compound	space group	theory	result	experiment
Ag$_{5}$Al$_{6}$La$_{3}$	Pmmn, #59	r2SCAN	ρλ along the worst axis 58.0 ×10⁻¹⁶ Ω m²	-
Li5MnI8	Cmmm	r2SCAN+U+rVV10	number of 3d electrons per manganese atom in filled states 5.3; E$_{F}$-referenced center of mass of the occupied Mn 3d partial DOS -4.08 eV; number of 5p electrons per iodine atom in filled states 5.5; E$_{F}$-referenced center of mass of the occupied I 5p partial DOS -1.64 eV	-
Ca$_{6}$Mg$_{2}$N	Fm$\bar{3}$m, #225	r2SCAN	modulus of rigidity 14.9 GPa; modulus of elasticity 38.0 GPa; Poisson ratio (ν) 0.28; ρ 1.83 g/cc; bulk modulus B 28.3 GPa; universal anisotropy index A^U 2.8	-
Ho$_{4}$N$_{2}$S$_{3}$	C2/m, #12	r2SCAN	zz component of the N electric-field-gradient tensor in its principal axis system -2.01 ×10²¹ V/m²; asymmetry parameter η of the N EFG tensor 0.04; unsigned quadrupole coupling constant (QCC) of N 0.996 MHz; N NQR frequency ν$_{NQR}$ (highest line) 0.756 MHz	-
AlHf$_{4}$Sc	C2/m, #12	r2SCAN	total DOS at the Fermi energy calculated with SOC 0.73 per eV per atom; cohesive energy with SOC 5.37 eV/atom	-
BaMg4Au2	P42/mnm	r2SCAN	orbital-resolved DOS at E$_{F}$ for Ba 5d (eV⁻¹ per Ba atom) 0.95; orbital-resolved DOS at E$_{F}$ for Au 5d (eV⁻¹ per Au atom) 0.040	-
La3Ni2Si2	Immm	r2SCAN	formation enthalpy -0.63 eV/atom	-
cristobalite-like GeSe$_{2}$	I$\bar{4}$2d, #122	r2SCAN+rVV10	modulus of rigidity 14.0 GPa; modulus of elasticity 35.0 GPa; Poisson ratio (ν) 0.25; ρ 4.73 g/cc; bulk modulus B 20.3 GPa; universal anisotropy index A^U 4.8	GeSe2 (amorphous): shear modulus 11 GPa, Young's modulus 27.5 GPa, density 4.22 g/cm³
Y2TaNi9	P4/mmm	r2SCAN	plasma frequency ω$_{p}$ 3.05 eV; root-mean-square Fermi velocity 4.90 ×10⁵ m/s; electrical resistivity times electron MFP 29.0 ×10⁻¹⁶ Ω m²; min. plasma freq. 2.83 eV; maximum plasma energy ħω_p 3.15 eV; ρ$_{0λ}$ along the best axis 25.6 ×10⁻¹⁶ Ω m²	-
PtRu$_{2}$Ta$_{3}$	Cmmm, #65	r2SCAN	L* 79; CIELAB red-green coordinate a* -1; yellowness (b*) -2; CIELAB chroma C* 3	-
AuCa$_{2}$Rh$_{4}$Sb$_{3}$	P$\bar{4}$m2, #115	r2SCAN	L* 76; CIELAB red-green coordinate a* 0.00; yellowness (b*) 2; CIELAB chroma C* 2	-
Zr2TiRu3	P4/mmm	r2SCAN	modulus of rigidity 92.6 GPa; modulus of elasticity 241 GPa; Poisson ratio (ν) 0.30; ρ 9.03 g/cc; bulk modulus B 202 GPa; universal anisotropy index A^U 0.48	-
matlockite-type BrEuF	-	r2SCAN	mean net atomic charge of Eu from Bader analysis 1.63 e; mean net atomic charge of Br from Bader analysis -0.78 e; mean net atomic charge of F from Bader analysis -0.85 e	-
CoHfZn	Cmcm, #63	r2SCAN	imaginary part of the dielectric constant due to interband transitions at 0.5 eV 41; imaginary part of the dielectric constant due to interband transitions at 0.75 eV 28; imaginary part of the dielectric constant due to interband transitions at 1 eV 27; imaginary part of the dielectric constant due to interband transitions at 1.25 eV 23; imaginary part of the dielectric constant due to interband transitions at 1.5 eV 21; imaginary part of the dielectric constant due to interband transitions at 2 eV 23	-
CePS	Pnma, #62	r2SCAN	net magnetic moment μ 0.33 μ_B/atom	-
C$_{3}$Ge$_{3}$Nb$_{2}$Ta$_{4}$	C2/c, #15	r2SCAN	orbital-resolved DOS at E$_{F}$ for Ta 5d (eV⁻¹ per Ta atom) 0.40; orbital-resolved DOS at E$_{F}$ for Nb 4d (eV⁻¹ per Nb atom) 0.50; orbital-resolved DOS at E$_{F}$ for Ge 4s (eV⁻¹ per Ge atom) 0.026; orbital-resolved DOS at E$_{F}$ for Ge 4p (eV⁻¹ per Ge atom) 0.24; orbital-resolved DOS at E$_{F}$ for C 2p (eV⁻¹ per C atom) 0.090	-
CsV2AsO8	P-3	r2SCAN	electron effective mass m* 3.70 m0	-
Ca$_{3}$Fe$_{4}$P$_{4}$	I$\bar{4}$3m, #217	r2SCAN + spin-orbit coupling	m$_{orb}$(Fe) for M ∥ a 0.044 μ_B	-
C$_{10}$H$_{12}$FeN$_{6}$O$_{2}$PdS$_{4}$	P$\bar{1}$, #2	r2SCAN+rVV10	average atomic basin volume of sulfur from Bader analysis 25.9 Å^3	-
CuLa$_{3}$S$_{7}$Sn	P6$_{3}$, #173	r2SCAN	average atomic basin volume of lanthanum from Bader analysis 20.9 Å^3; average atomic basin volume of copper from Bader analysis 13.7 Å^3; average atomic basin volume of tin from Bader analysis 16.8 Å^3; average atomic basin volume of sulfur from Bader analysis 27.2 Å^3	-
MoPdPt$_{14}$	P4/mmm, #123	r2SCAN	imaginary part of the dielectric constant due to interband transitions at 3 eV 11; imaginary part of the dielectric constant due to interband transitions at 5 eV 4.9	-
B$_{2}$PdPt$_{3}$	Pm, #6	r2SCAN	average atomic basin volume of palladium from Bader analysis 15.0 Å^3; average atomic basin volume of platinum from Bader analysis 17.1 Å^3; average atomic basin volume of boron from Bader analysis 5.9 Å^3	-
AlCr$_{2}$Ni$_{9}$	P4/mmm, #123	r2SCAN	imaginary part of the dielectric constant due to interband transitions at 0.5 eV 84; imaginary part of the dielectric constant due to interband transitions at 0.75 eV 59; imaginary part of the dielectric constant due to interband transitions at 1 eV 48; imaginary part of the dielectric constant due to interband transitions at 1.25 eV 46; imaginary part of the dielectric constant due to interband transitions at 1.5 eV 50; imaginary part of the dielectric constant due to interband transitions at 2 eV 33	-
Ta2SiH	I4/mcm	r2SCAN	electronic density of states at the Fermi level N(E$_{F}$) 0.40 per eV per atom	-